Computed values

According to r2SCAN+rVV10 with HSE06 band edges, TiO2-terminated SrTiO3(001) (cubic perovskite structure) with a TiAl(101) overlayer has an electron barrier of 0.0452 eV.

According to r2SCAN+rVV10, 1L-PtTe2 contacted by Al(111) has a unrelaxed work of separation of 0.758 J/m², a spacing of 2.69 Å, a work function of the contact of 4.09 eV and a change of vacuum level on adding the sheet of 0.410 eV.

At the HSE06 + spin-orbit coupling level, the Ga0.8125Al0.1875N/Ga0.625In0.375N heterojunction, strained to In0.125Ga0.875N (0001) shows an electron barrier from the first layer into the second of -1.06 eV, a computed first layer's gap of 3.35 eV and a computed second layer's gap of 1.87 eV.

At the r2SCAN+rVV10 level, Im-3m Fe(110) on R-3m B6P(0001), fit 3 shows a shortest distance across of 2.00 Å and an interface dipole of 0.0877 eV.

At the r2SCAN+rVV10 level, tetragonal LaOBr(001) deposited on hexagonal CdSe(10-10) shows a work of separation of 0.274 J/m², a shortest distance across of 3.48 Å and an interface dipole of 0.0737 eV.

At the r2SCAN+rVV10 with HSE06 band edges level, monoclinic LaTaO4(100) on top of cubic CdTe(110) shows a valence offset (film less substrate) of -2.57 eV and a conduction offset (film less substrate) of 1.14 eV.

According to r2SCAN+rVV10 with HSE06 band edges, rhombohedral LaAlO3(10-14) on top of rhombohedral SrCN2(01-12) has a valence offset (film less substrate) of -1.22 eV and a conduction offset (film less substrate) of -0.388 eV.

At the r2SCAN+rVV10 with HSE06 band edges level, Fm-3m KCl(110) on F-43m TmNiSb(110), fit 2 (remark: 4f levels left out) shows a valence offset (film less substrate) of -5.63 eV and a conduction offset (film less substrate) of 0.582 eV.

According to r2SCAN+rVV10, tetragonal CoSn2(110) deposited on monoclinic ZnSiO3(100) (remark: this method failed a lab check: work of separation) has a work of separation of 1.43 J/m².

At the r2SCAN+rVV10 with HSE06 band edges level, orthorhombic MoO3(100) on top of cubic LaAlO3(110) shows a valence offset (film less substrate) of -1.74 eV and a conduction offset (film less substrate) of -3.41 eV.

According to r2SCAN+rVV10 with HSE06 band edges, I4/mmm TiAl3(112) on Pna21 ZnSiN2(010) (remark: this method failed a lab check: a barrier's change between two metals on one substrate) has an electron barrier of 1.94 eV and a hole barrier of 2.94 eV.

According to r2SCAN+rVV10 with HSE06 band edges, trigonal AlPO4(0001) on top of trigonal SrGeTeO6(0001) has a valence offset (film less substrate) of 1.33 eV and a conduction offset (film less substrate) of 3.93 eV.

According to r2SCAN+rVV10, orthorhombic CaB2O4(001) deposited on cubic InP(110) has a work of separation of 0.435 J/m², a shortest distance across of 2.22 Å and an interface dipole of -0.792 eV.

At the r2SCAN+rVV10 level, 1L-GeS contacted by Pt(111) (remark: the sheet didn't stay whole) shows a unrelaxed work of separation of 2.47 J/m², a spacing of 2.08 Å, a work function of the contact of 5.85 eV and a change of vacuum level on adding the sheet of -1.28 eV.

At the HSE06 with spin-orbit coupling where it matters, at 300 K level, CdBaPF [P4/nmm] shows a density-of-states mass of the holes in HSE06 of 1.61 mₑ.

At the r2SCAN+rVV10 level, cubic CdTe(110) deposited on tetragonal PtS(110) shows a work of separation of 0.725 J/m², a shortest distance across of 2.52 Å and an interface dipole of -0.639 eV.

According to r2SCAN+rVV10, cubic K2S(110) deposited on cubic RbI(110) has a work of separation of 0.449 J/m², a shortest distance across of 3.09 Å and an interface dipole of 0.109 eV.

At the r2SCAN+rVV10 level, Fm-3m PtIn2(111) on F-43m ZnSe(111)A, fit 2 (remark: this method failed a lab check: work of separation) shows a work of separation of 0.811 J/m².

According to r2SCAN+rVV10, cubic CaS(100) deposited on tetragonal CdSiAs2(110) has a work of separation of 0.526 J/m², a shortest distance across of 2.28 Å and an interface dipole of -1.60 eV.

According to r2SCAN with HSE06 band edges, the Al/Cd2SeTe(001) metal-semiconductor junction (remark: this method failed a lab check: a barrier's change between two contacts on one III–V crystal; this method failed a lab check: a barrier's change between two nitrides or other such compounds on Si or Ge) has an electron barrier of -0.0913 eV and a hole barrier of 1.19 eV.

According to r2SCAN with HSE06 band edges, the V/ZnSe(001) metal-semiconductor junction (remark: this method failed a lab check: a barrier's change between two contacts on one III–V crystal; this method failed a lab check: a barrier's change between two nitrides or other such compounds on Si or Ge) has an electron barrier of 1.17 eV and a hole barrier of 1.12 eV.

At the r2SCAN+rVV10 with HSE06 band edges level, cubic ZnS(110) on top of rhombohedral CsICl2(01-12) shows a valence offset (film less substrate) of 0.729 eV and a conduction offset (film less substrate) of 0.927 eV.

According to a dielectric-dependent hybrid + spin-orbit coupling, the PbTiO3/SrSnO3 heterojunction, strained to NdScO3 (001) (remark: this method failed a lab check: barrier for electrons) has an electron barrier from the first layer into the second of 0.284 eV.

According to r2SCAN+rVV10, Ir(001) on Ca-ended CaZrO3(010) (orthorhombic perovskite structure) (remark: this method failed a lab check: a work of adhesion's change between two substrates) has a work of separation of 1.49 J/m², a work of adhesion (at most twice the metal's surface energy) of 1.49 J/m² and a contact angle of 126 degrees.

At the r2SCAN+rVV10 with HSE06 band edges level, rhombohedral Sr3P2O8(0001) on top of orthorhombic RuAl2(001) shows a valence offset (film less substrate) of -4.21 eV and a conduction offset (film less substrate) of 2.73 eV.

At the r2SCAN+rVV10 level, cubic ZrRu(100) deposited on hexagonal GaN(10-10) (remark: this method failed a lab check: work of separation) shows a work of separation of 3.13 J/m².

At the r²SCAN level, SrAg2F8 [I422] shows a formation energy of -2.0 eV/atom.

At the r²SCAN level, SrSi4N6 [Cm] shows a magnetic moment of 0.0 μB/atom.

At the r2SCAN+rVV10 level, R-3m PtCoO2(01-12) on P21/c HfO2(11-1) (remark: this method failed a lab check: work of separation) shows a work of separation of 1.72 J/m².

At the r2SCAN+rVV10 with HSE06 band edges level, cubic CuI(110) on top of tetragonal BaHfN2(001) shows a valence offset (film less substrate) of -0.992 eV and a conduction offset (film less substrate) of -0.579 eV.

According to r2SCAN+rVV10 with HSE06 band edges, Pm-3n W(110) on Pm-3m KTaO3(110) (remark: this method failed a lab check: a barrier's change between two metals on one substrate) has an electron barrier of -0.213 eV and a hole barrier of 3.64 eV.

At the HSE06 + spin-orbit coupling level, the In0.4375Ga0.5625As0.1875P0.8125/AlP heterojunction, strained to GaAs (001) shows an electron barrier from the first layer into the second of -0.390 eV, a hole barrier from the first layer into the second of 0.536 eV, a computed first layer's gap of 1.74 eV and a computed second layer's gap of 1.89 eV.